First-principles data

Pb2OF2 (C2/m), lattice fixed to that of Sn2OF2 / HSE06@PBE / calculated smallest direct gap 3.601 eV